orthorhombic ScMgInSn (Pmmm) | r2SCAN | DOS at the Fermi level (SOC included): 0.44 per eV per atom
orthorhombic Cr2Ni6Ir (Fmmm) | r2SCAN | DOS at the Fermi level (SOC included): 1.25 per eV per atom | cohesion energy calculated with SO coupling: 4.52 eV per atom
hexagonal Y6MnTe2 (P-62m) | r2SCAN+rVV10 | DOS at the Fermi level (SOC included): 0.56 per eV per atom
rhombohedral Yb3Pd4 (R-3) | r2SCAN | DOS at the Fermi level (SOC included): 2.57 per eV per atom